crystal, space group, system, functional, remark, result
tetragonal Ga₂S₂Te, No. 109, at 2 GPa, DFT-PBEsol, without LO-TO splitting, highest zone-center phonon frequency 404 cm⁻¹
rhombohedral Co₂Ni₂Cu, No. 166, -, PET-OMat-S (machine-learned potential), -, formation energy 0.05 eV per atom
orthorhombic KLaTi₂O₆, No. 38, under uniaxial strain of -2% in the [100] direction, DFT-PBEsol, doubtful, hole mass (harmonic mean over directions) 1.242 m_e
orthorhombic AuAg₃In₃Ga, No. 38, -, PW91, doubtful: it includes the strain energy of another functional's geometry, formation energy -0.03 eV per atom
cubic manganese telluride, No. 225, ferromagnetic (111) planes stacked antiferromagnetically, DFT-HSE06, -, net magnetic moment 0.00 μB per atom
orthorhombic IrMn, No. 65, -, r2SCAN+rVV10, not the ground state, density of states within about 0.2 eV of the Fermi level 0.917 states/eV per atom; mean Fermi velocity 4.604 10⁵ m/s; spin polarisation near the Fermi level 3.00 %; largest spin moment on one atom 3.759 μB
In3Ge, Fm-3m, -, DFT (LDA), -, volume 23.1 Å³ per atom
monoclinic GdGa₃O₆, No. 8, -, MACE-MPA-0 (machine-learned potential), without LO-TO splitting, highest zone-center phonon frequency 678 cm⁻¹